Computed values

- the gas-phase dissociative ionization e⁻ + SiCl4 → SiCl3 + Cl⁺ + 2 e⁻: CCSD(T)//ωB97X-D3(BJ) (remark: not checked against measurements) 0 K thermochemical limit for the reaction 17.59 eV
- ionizing collision of an electron with a free InH(NH2)2 molecule producing In(NH2)2 + H⁺ + 2e: r2SCAN-D4//ωB97X-D3(BJ) (remark: not checked against measurements) 0 K thermochemical limit for the reaction 16.47 eV
- gas-phase dissociative ionization e⁻ + GaH(NEtMe) → GaH⁺ + NEtMe + 2 e⁻: r2SCAN-D4//ωB97X-D3(BJ) (remark: not checked against measurements) 0 K thermochemical limit for the reaction 10.02 eV
- gas-phase dissociative ionization e⁻ + SnHMe → SnMe + H⁺ + 2 e⁻: ωB97M-V//ωB97X-D3(BJ) (remark: not checked against measurements) 0 K thermochemical limit for the reaction 16.04 eV
- process e⁻ + AlH(SH) → AlH⁻ + SH (DEA, gas phase): r2SCAN-D4//ωB97X-D3(BJ) (remark: not checked against measurements) 0 K thermochemical limit for the reaction 2.51 eV
- the gas-phase dissociative ionization e⁻ + Mo(CO)4(NMe3) → Mo(CO)4 + NMe3⁺ + 2 e⁻: PBE0-D3(BJ)//ωB97X-D3(BJ) (remark: not checked against measurements) 0 K thermochemical limit for the reaction 8.97 eV
- the gas-phase dissociative electron attachment e⁻ + ZrF4(py) → ZrF3(py)⁻ (rearranged) + F, py: pyridine: PBE0-D3(BJ)//ωB97X-D3(BJ) (remark: not checked against measurements) 0 K thermochemical limit for the reaction 4.76 eV
- gas-phase dissociative electron attachment e⁻ + MgH(iPr) → Mg(iPr) + H⁻: CCSD(T)//ωB97X-D3(BJ) (remark: not checked against measurements) 0 K thermochemical limit for the reaction 2.19 eV
- gas-phase electron-impact dissociative ionization ZrO(OH) + e⁻ → OH⁺ + ZrO + 2e⁻: PBE0-D3(BJ)//ωB97X-D3(BJ) (remark: not checked against measurements; a ground state's spin is unsure) 0 K thermochemical limit for the reaction 18.08 eV
- gas-phase dissociative electron attachment e⁻ + HfCpBr → HfCp + Br⁻: B2GP-PLYP-D3(BJ)//ωB97X-D3(BJ) (remark: not checked against measurements; a ground state's spin is unsure; spin-contaminated) 0 K thermochemical limit for the reaction 1.65 eV
- the gas-phase dissociative electron attachment e⁻ + PCl2(OtBu) → PCl(OtBu)⁻ + Cl: PBE0-D3(BJ)//ωB97X-D3(BJ) (remark: not checked against measurements) 0 K thermochemical limit for the reaction 2.47 eV
- gas-phase dissociative ionization e⁻ + SnF4(PMe3) → SnF4⁺ + PMe3 + 2 e⁻: r2SCAN-D4//ωB97X-D3(BJ) (remark: not checked against measurements) 0 K thermochemical limit for the reaction 15.15 eV
- gas-phase electron-impact dissociative ionization e + IrCl(PF3)2 → Ir(PF3)2⁺ + Cl + 2e: ωB97M-V//ωB97X-D3(BJ) (remark: not checked against measurements) 0 K thermochemical limit for the reaction 11.94 eV
- gas-phase dissociative ionization e⁻ + AuMe(C2H4) → Au(C2H4) + CH3⁺ + 2 e⁻: CCSD(T)//ωB97X-D3(BJ) (remark: not checked against measurements) 0 K thermochemical limit for the reaction 13.10 eV
- the gas-phase dissociative electron attachment e⁻ + RhCl4 → RhCl3⁻ + Cl: CCSD(T)//ωB97X-D3(BJ) (remark: not checked against measurements; a large triples correction; a ground state's spin is unsure) 0 K thermochemical limit for the reaction -2.24 eV
- the gas-phase ion-pair formation e⁻ + SiCl2(NMe2)2 → SiCl(NMe2)2⁺ + Cl⁻ + e⁻: PBE0-D3(BJ)//ωB97X-D3(BJ) (remark: not checked against measurements) 0 K thermochemical limit for the reaction 7.16 eV
- gas-phase dissociative ionization e⁻ + Al(iBu)3 → Al(iBu)2 + iBu⁺ (rearranged) + 2 e⁻: PBE0-D3(BJ)//ωB97X-D3(BJ) (remark: not checked against measurements) 0 K thermochemical limit for the reaction 9.65 eV
- electron-impact fragmentation of RuF(NH2) gas into the positive ion RuF⁺ and the negative ion NH2⁻: PBE0-D3(BJ)//ωB97X-D3(BJ) (remark: not checked against measurements) 0 K thermochemical limit for the reaction 11.04 eV
- the gas-phase dissociative ionization e⁻ + dmap → (CH3)2NCH2CHO⁺ + CH3 + 2 e⁻, parent molecule: 1-dimethylamino-2-propoxyl radical: r2SCAN-D4//ωB97X-D3(BJ) (remark: not checked against measurements) 0 K thermochemical limit for the reaction 8.14 eV
- the gas-phase dissociative ionization e⁻ + Ir(OH)2 → Ir(OH) + OH⁺ + 2 e⁻: r2SCAN-D4//ωB97X-D3(BJ) (remark: not checked against measurements; a ground state's spin is unsure) 0 K thermochemical limit for the reaction 17.12 eV
- gas-phase ion-pair formation e⁻ + MoCl3(PMe3) → MoCl2(PMe3)⁺ + Cl⁻ + e⁻: ωB97M-V//ωB97X-D3(BJ) (remark: not checked against measurements; a ground state's spin is unsure) 0 K thermochemical limit for the reaction 6.91 eV
- the gas-phase dissociative ionization e⁻ + IrCp(C2H4)(CO) → IrCp(C2H4)⁺ + CO + 2 e⁻: B2GP-PLYP-D3(BJ)//ωB97X-D3(BJ) (remark: not checked against measurements) 0 K thermochemical limit for the reaction 9.70 eV
- the gas-phase dissociative electron attachment e⁻ + SnClI2 → SnI2⁻ + Cl: ωB97M-V//ωB97X-D3(BJ) (remark: not checked against measurements) 0 K thermochemical limit for the reaction 0.19 eV
- electron-impact ion-pair formation from gas-phase MnOCl giving MnCl⁺ and O⁻: r2SCAN-D4//ωB97X-D3(BJ) (remark: not checked against measurements) 0 K thermochemical limit for the reaction 10.70 eV